{"formula": "a-InGaZnO₄ (cooling rate 270 K/ps)", "case": "Ga atom (bonded to 4 O; 2.47 Å from the defect) at interstitial H (charge -1; as a hydroxyl; nearest metals Ga at 2.5 Å, Ga at 2.6 Å, Zn at 2.6 Å, In at 2.7 Å and Ga at 2.8 Å)", "xc": "HSE06 on r²SCAN geometries", "remark": "such values missed their lab check; a learned potential made the glass; it may ionize in a larger cell; metals trap two of the electrons, and in HSE06 such forms are almost never as stable as charge +1; includes a lasting rearrangement of the glass", "quadrupole coupling C_Q of ⁷¹Ga [MHz]": -13.3}